First-principles data

orthorhombic O4 Sr3 Zn1 in Amm2, No. 38, cell parameters taken from Ba$_{3}$ZnO$_{4}$ by DD-r2SCANH => absorption edge at α = 10 μm⁻¹ 4.788 eV, power reflection coefficient at 589 nm 7.168 %, n(589 nm) 1.731, 589 nm extinction coefficient 0.000, n(193 nm) 1.892, 193 nm extinction coefficient 0.282